InCo₈Zr₃ (P3m1) by SevenNet-0 (machine-learned potential) -> G_Hill 41.03 GPa, E_Hill 113.5 GPa, elastic stiffness constant C11 219.6 GPa, elastic stiffness constant C12 131.3 GPa, elastic stiffness constant C13 131.2 GPa, elastic stiffness constant C33 232.9 GPa
LiNbO3-type SnZnO₃ (R3c), Re dopant on a Zn site, on 1 of 8 sublattice sites by r²SCAN-L (remark: doubtful: differences from other cells or methods may come from unequal k-meshes, smearings or other settings) -> maximum local spin moment 2.262 Bohr magnetons
CaNbO3 (R3c), (11-20) surface, 11.1 Å film by BEEF-vdW -> density of states within about 0.2 eV of the Fermi energy 0.373 states/eV per atom
SnCr₄Se₈ (F-43m) by PBEsol+DMFT -> largest long-lived d-shell local moment in the paramagnetic state 3.132 Bohr magnetons, largest instantaneous d-shell magnetic moment 3.369 Bohr magnetons